DFT results

Task: estimate the PBEsol result for NaSrNb3Te3O18 [P-3m1].
Answer: net moment 0.0 μB/atom

Q: What does r2SCAN give for Ca4PdO6 [R-3c]?
A: The calculated band gap is 2.2 eV.

Task: estimate the r2SCAN result for RuN2 [Pnnm].
Answer: energy of formation 0.3 eV/atom

Q: What does r2SCAN give for Ca2MnAl3 (310) [P4332]?
A: The surface energy is 1.0 J/m2.

Task: estimate the r2SCAN+rVV10 result for the (001) surface of BiSbSe3 [P21/m].
Answer: ionization energy 6.0 eV

Q: What does HSE06+D3 give for Cu3SF [P31c]?
A: The calculated band gap is 1.6 eV.

Q: What does r2SCAN give for LuIrO4 [C2/m]?
A: The largest atomic moment is 0.74 μB, the magnetisation is 0.00 T and the lead of parallel spins over the best other order is -78 meV per magnetic atom.

Q: What does r2SCAN+U give for NaCu2O2 [C2/m]?
A: The density is 5.18 g/cm³ and the energy above competing phases is -34 meV/atom.

Q: What does r2SCAN give for Ca2Cu2Si [C2/c]?
A: The density is 4.01 g/cm³, the energy above competing phases is 27 meV/atom, the cohesive energy is 3.65 eV/atom and the states at Fermi level is 0.25 per eV per atom.

Task: estimate the r2SCAN result for AsN [P213].
Answer: net moment 0.0 μB/atom

Q: What does r2SCAN give for CaSi2Sb [P2/c]?
A: The density is 3.57 g/cm³, the energy above competing phases is 133 meV/atom, the cohesive energy is 3.91 eV/atom and the states at Fermi level is 0.24 per eV per atom.

Task: estimate the r2SCAN result for Sr2Y2O5 [Pbam].
Answer: calculated least direct gap 3.82 eV

Q: What does r2SCAN give for ScZn3 [R-3m] (spin-restricted)?
A: The energy of formation is -0.3 eV/atom.

Task: estimate the r2SCAN+rVV10 result for AgNiPS4 [P-1].
Answer: calculated band gap 0.9 eV

Task: estimate the r2SCAN result for Ta2Co9Si [P-3m1].
Answer: energy of formation -0.1 eV/atom

Task: estimate the r2SCAN+rVV10 result for Sn3N2 (tin(II) nitride) [P-3m1].
Answer: volume 18 Å³/atom

Q: What does r2SCAN give for SnNbO3F (101) [Pna21]?
A: The surface energy is 0.6 J/m2.

Q: What does r2SCAN give for Cu2VO5 [P-1]?
A: The volume is 11 Å³/atom.

Task: estimate the r2SCAN+U result for Rb4AgCuAuF11 [P42/mmc].
Answer: calculated least direct gap 0.57 eV

In experiments on NbB (Cmcm), the density is 7.5 g/cm³ (theoretical (X-ray) density).
Task: estimate the r2SCAN result for CrB-type niobium monoboride (spin-restricted).
Answer: density 7.54 g/cm³, cohesive energy 7.16 eV/atom and states at Fermi level 0.233 per eV per atom

Task: estimate the r2SCAN+rVV10 result for Sr2ZnI6 [P-1].
Answer: net moment 0.0 μB/atom

Q: What does LDA give for Nb3CrMn2Ge3 [Amm2]?
A: The density is 8.75 g/cm³, the energy above competing phases is 24 meV/atom and the states at Fermi level is 0.52 per eV per atom.

Task: estimate the r2SCAN result for V6SbP [Pmna].
Answer: volume 13 Å³/atom

Task: estimate the r2SCAN+U result for BaCo2RuO5 [P63mc].
Answer: energy of formation -1.7 eV/atom